Calculated properties

According to r²SCAN+rVV10, the reaction O-AlMeCl* + H2O → O-AlCl(OH)* + CH4 (co-reactant's ligand exchange; following O-H* + AlMe2Cl → O-AlMeCl* + CH4; the grafted Al is bonded to one O and two OH of the surface) on α-phase Al<sub>2</sub>O<sub>3</sub>(0001) surface after hydroxylation, with an areal density of bridging OH of 15.3 nm⁻² (1.37 nm² simulation cell) has a q<sub>Bader</sub> of the reacting Al atom at the TS of 2.56 e, a q<sub>Bader</sub> of the reacting C atom at the TS of -0.58 e, a q<sub>Bader</sub> of the reacting O atom at the TS of -1.29 e and a q<sub>Bader</sub> of the reacting H atom at the TS of 0.53 e.